Simulation summary

orthorhombic TiIr [Cmmm, No. 65]
functional: AM05
DOS near E_F (about ±0.2 eV): 0.777 states/eV per atom
Fermi velocity averaged over the Fermi surface: 3.694 10⁵ m/s